* polar orthorhombic (Pca21) Hf0.5Zr0.5O2 with Y on 12.5% of the cation sites and W on 6.25% of the cation sites, stress-free, one quasi-random Hf13Zr13Y4W2O64 cell, single domain, axis 1 the long one and 3 along the polarization as counted from fluorite: DFT (PBEsol) (remark: not checked against measurements) piezoelectric constant d33 -2.8 pm/V, piezoelectric constant d31 -4.5 pm/V, piezoelectric constant d32 -2.3 pm/V, piezoelectric constant d15 -4.0 pm/V, piezoelectric constant d24 8.6 pm/V, piezoelectric constant d33,f of a clamped film (along c) -4.88 pm/V
* a-SiOC (9 at.% C, H-free, Si42C10O64 supercell), one Ar atom, energetically preferred site in one glass model, centered 3.33 Å from the nearest atom of the unperturbed network, closest approach Ar–O at 3.33 Å, guest at rest: r²SCAN+rVV10 (remark: the glass is a bond-switching model) Bader charge of Ar 0.00 e, largest displacement of an atom of the glass 0.01 Å, strain energy of the glass 0.00 eV
* aqueous cleavage of the Si-F bond of Si(OH)3-F by water (helped by F⁻), 3 additional explicit H₂O, etchant at 1 mol L⁻¹, associative reaction path: PBE0-D3(BJ)/SMD//B3LYP-D4 (remark: this method missed its lab check) Gibbs energy of the reactant complex relative to the separated reactants (25 °C) -6.1 kJ/mol, Gibbs energy of the first transition state relative to the separated reactants (Si-O forms, 25 °C) 34.0 kJ/mol, Gibbs energy of the first intermediate relative to the separated reactants (adduct, 25 °C) 29.6 kJ/mol, Gibbs energy of the second intermediate relative to the separated reactants (adduct, 25 °C) 32.7 kJ/mol, Gibbs energy of the third transition state relative to the separated reactants (Si-F breaks and H transfer, 25 °C) 53.9 kJ/mol, Gibbs energy of the product complex relative to the separated reactants (25 °C) 11.2 kJ/mol
* amorphous 1:3:6 indium-gallium-zinc oxide, Ga atom (neighbours O at 1.82, 1.84, 1.85 and 1.89 Å; nearest metal Zn at 2.85 Å; 2.38 Å from the defect) at interstitial H (charge +1; as a hydroxyl; nearest metals Ga at 2.4 Å, Zn at 2.4 Å, Ga at 2.6 Å, In at 2.9 Å and Ga at 3.1 Å): DFT (r2SCAN) (remark: such values missed their lab check; a learned potential made the glass) quadrupole coupling C_Q of ⁷¹Ga 16.1 MHz, field-gradient asymmetry η 0.63
* gas-phase reaction Ru(chd)(CO)2 + Si(OH)(NH2)3 → RuH(OSi(NH2)3)(chd)(CO)2, second reactant: a molecular model of a silanol on nitride; surface modeled: silicon nitride; chd: 1,3-cyclohexadiene: PBE0-D3(BJ)//ωB97X-D3(BJ) (remark: not checked against measurements; the new group bends back onto the metal, which a surface may not allow) reaction enthalpy at 298 K -36.2 kJ/mol
* H-terminated Si(100)-(2×1), one H per surface dimer atom, inhibitor layer of butanal (bound by butanal + H* → C4H9O*), in-plane cell area 1.18 nm², areal density of 0.8 molecules/nm²: r²SCAN+rVV10 (remark: this layer may not form) fraction of the surface covered by the molecules' van der Waals spheres 0.25, diameter of the widest opening 8.3 Å, mean height of the molecules' top atoms above the surface 4.6 Å
* non-crystalline InGaZnO4 formed by cooling at 3 kelvin per picosecond, In atom (bonded to 5 O; 3.21 Å from the defect) at interstitial H (charge -1; as H on metal; nearest metals In at 1.9 Å, Zn at 1.9 Å, Zn at 2.5 Å, In at 3.2 Å and In at 3.3 Å): DFT (r2SCAN) (remark: such values missed their lab check, which had only other elements; a learned potential made the glass; usually not the lowest form at this charge; includes a lasting rearrangement of the glass) quadrupole coupling C_Q of ¹¹⁵In 350 MHz, field-gradient asymmetry η 0.79
* free-standing (001) slab of antipolar orthorhombic (Pbca) HfO2 with 6 cation layers, Miller indices referred to a 10.0 × 5.2 × 5.0 Å cell, 5 H2O adsorbed per 52 Å² surface cell on each side: one-shot HSE06 on r²SCAN+rVV10 orbitals and geometries (remark: not checked against measurements; some molecules are loosely bound and turn easily; sensitive to the arrangement of H; the k-mesh can miss a band edge) electron affinity (from the bulk band edge, mean of both faces) 0.92 eV